First-principles data

cubic BN [F-43m, No. 216], (001) biaxial strain, ε = -1.6% by DFT-r2SCAN -> total energy per atom referenced to zero strain 9.289 meV per atom, half-trace of the in-plane stress tensor (compression negative) -15.72 GPa
orthorhombic SnSe [Cmcm, No. 63], -0.5% axial strain in the [100] direction by vdW-DF-C09 -> total energy per atom referenced to zero strain 0.128 meV per atom, uniaxial normal stress (compression negative) -0.316 GPa
orthorhombic GeSi2O6 [C222, No. 21], (100) biaxial strain, ε_∥ = +2%, ε_⊥ = 0 by PET-OMat-S (machine-learned potential) -> total energy per atom referenced to zero strain 9.282 meV per atom, half-trace of the in-plane stress tensor (compression negative) 4.850 GPa
trigonal Ni2CoSi6 [P-3m1, No. 164], +2.4% axial strain in the [0001] direction by GFN1-xTB (tight binding) -> total energy per atom referenced to zero strain 3.099 meV per atom, uniaxial normal stress (compression negative) 2.266 GPa
tetragonal ZnMg4O5 [I4/m, No. 87], (001) biaxial strain, ε = -1% by rigid-ion Morse (force field) -> total energy per atom referenced to zero strain 2.042 meV per atom, half-trace of the in-plane stress tensor (compression negative) -3.552 GPa
BiSbSeTe2, atomically thin sheet, biaxial in-plane strain ε = +1% by DFT-PBEsol -> total energy per atom referenced to zero strain 1.496 meV per atom, avg. in-plane σ_2D (tension > 0) 0.771 N/m
monoclinic HgCd3Te4 [Cm, No. 8], (100) biaxial strain, ε = +2% by MACE-MPA-0 (machine-learned potential) -> total energy per atom referenced to zero strain 5.804 meV per atom, half-trace of the in-plane stress tensor (compression negative) 1.248 GPa
rhombohedral Cd5S3Se2 [R3m, No. 160], (11-20) biaxial strain, ε = -1% by PET-MAD-S 1.6 (machine-learned potential) -> total energy per atom referenced to zero strain 1.228 meV per atom, half-trace of the in-plane stress tensor (compression negative) -0.717 GPa
rock salt CaSe [Fm-3m, No. 225], +1.2% axial strain in the [111] direction by DFT-PBEsol -> total energy per atom referenced to zero strain 0.745 meV per atom, uniaxial normal stress (compression negative) 0.841 GPa
orthorhombic Ir2GeSi [Pmn21, No. 31], -1% axial strain in the [100] direction by PET-OMAD-S (machine-learned potential) -> total energy per atom referenced to zero strain 0.150 meV per atom, uniaxial normal stress (compression negative) -0.295 GPa
trigonal GeSi3 [P3m1, No. 156], (10-10) biaxial strain, ε = +2% by DFT-r2SCAN -> total energy per atom referenced to zero strain 10.85 meV per atom, half-trace of the in-plane stress tensor (compression negative) 4.025 GPa
wurtzite CdTe [P63mc, No. 186], -1.5% axial strain in the [0001] direction by bond-order (force field) -> total energy per atom referenced to zero strain 1.233 meV per atom, uniaxial normal stress (compression negative) -0.746 GPa
ScInN2 [R-3m], +2% biaxial strain in the (0001) plane by DFT-r2SCAN -> total energy per atom referenced to zero strain 13.19 meV per atom, half-trace of the in-plane stress tensor (compression negative) 8.513 GPa
tetragonal NaRbHI [P4mm, No. 99], +2% strain along [001], no Poisson relaxation by PBE+D3 -> total energy per atom referenced to zero strain 1.060 meV per atom, uniaxial normal stress (compression negative) 0.494 GPa
Ga4Te2SeS [P3m1], -2.4% biaxial strain in the (0001) plane by PBEsol+D3(BJ) -> total energy per atom referenced to zero strain 9.801 meV per atom, half-trace of the in-plane stress tensor (compression negative) -2.668 GPa
rhombohedral Sn3Si4Ge7 [R3m, No. 160], (0001) biaxial strain, ε_∥ = +1.5%, ε_⊥ = 0 by GFN1-xTB (tight binding) -> total energy per atom referenced to zero strain 5.158 meV per atom, half-trace of the in-plane stress tensor (compression negative) 2.115 GPa
monoclinic AlGaSc2O6 [Cm, No. 8], +1.5% strain along [100], no Poisson relaxation by DFT-PBEsol -> total energy per atom referenced to zero strain 1.345 meV per atom, uniaxial normal stress (compression negative) 3.089 GPa
trigonal SiGe7 [P3m1, No. 156], -4.5% axial strain in the [0001] direction by PET-OMAD-S (machine-learned potential) -> total energy per atom referenced to zero strain 19.27 meV per atom, uniaxial normal stress (compression negative) -6.083 GPa
tetragonal GeSc2Se2Te2 [I-4m2, No. 119], (001) biaxial strain, ε = -1.6% by SevenNet-l3i5 (machine-learned potential) -> total energy per atom referenced to zero strain 5.652 meV per atom, half-trace of the in-plane stress tensor (compression negative) -2.233 GPa
trigonal Hg4SSe3 [P3m1, No. 156], (0001) biaxial strain, ε_∥ = +2.4%, ε_⊥ = 0 by AM05 -> total energy per atom referenced to zero strain 14.82 meV per atom, half-trace of the in-plane stress tensor (compression negative) 3.306 GPa
monoclinic SnHfO4 [P21/c, No. 14], +2% axial strain in the [001] direction by SevenNet-l3i5 (machine-learned potential) -> total energy per atom referenced to zero strain 2.514 meV per atom, uniaxial normal stress (compression negative) 3.207 GPa
Mg4ZnCdO6 [Pm], -0.5% biaxial strain in the (001) plane by DFT-r2SCAN -> total energy per atom referenced to zero strain 0.611 meV per atom, half-trace of the in-plane stress tensor (compression negative) -1.889 GPa
delafossite InCuO2 [R-3m, No. 166], (11-20) biaxial strain, ε = +2.25% by DFT-r2SCAN -> total energy per atom referenced to zero strain 11.91 meV per atom, half-trace of the in-plane stress tensor (compression negative) 6.097 GPa
SiO2 [P6422], -3.6% biaxial strain in the (11-20) plane, other dimensions held by DFT-PBEsol -> total energy per atom referenced to zero strain 35.77 meV per atom, half-trace of the in-plane stress tensor (compression negative) -12.15 GPa
monoclinic PdNi3Ge4 [Pm, No. 6], +1.5% shear deformation between [001] and [010] by SevenNet-0 (machine-learned potential) -> total energy per atom referenced to zero strain 0.310 meV per atom, shearing stress 0.458 GPa
orthorhombic ZrPbO3 [Amm2, No. 38], (001) biaxial strain, ε = -1.6% by CHGNet 0.3.0+D3(BJ) (machine-learned potential) -> total energy per atom referenced to zero strain 4.608 meV per atom, half-trace of the in-plane stress tensor (compression negative) -3.095 GPa
gamma-Co2SiO4, -1% axial strain in the [001] direction by rigid-ion Morse (force field) -> total energy per atom referenced to zero strain 0.627 meV per atom, uniaxial normal stress (compression negative) -2.091 GPa
Cd2SSe [P3m1], -1.5% biaxial strain in the (0001) plane by DFT-PBE -> total energy per atom referenced to zero strain 3.328 meV per atom, half-trace of the in-plane stress tensor (compression negative) -1.279 GPa
tetragonal Mo4Cr2NbHf [P4/mmm, No. 123], +2% strain along [001], no Poisson relaxation by PET-OMat-S (machine-learned potential) -> total energy per atom referenced to zero strain 5.972 meV per atom, uniaxial normal stress (compression negative) 6.006 GPa
Sb2Se3, atomically thin sheet, biaxial in-plane strain ε = +4% by PET-MAD-S 1.6 (machine-learned potential) -> total energy per atom referenced to zero strain 9.025 meV per atom, avg. in-plane σ_2D (tension > 0) 0.443 N/m
spinel Al2MgS4, (001) biaxial strain, ε_∥ = +1%, ε_⊥ = 0 by DFT-PBE -> total energy per atom referenced to zero strain 1.982 meV per atom, half-trace of the in-plane stress tensor (compression negative) 1.608 GPa
CdZnO2 [R3m], -0.5% biaxial strain in the (11-20) plane by DFT-PBE -> total energy per atom referenced to zero strain 0.416 meV per atom, half-trace of the in-plane stress tensor (compression negative) -0.770 GPa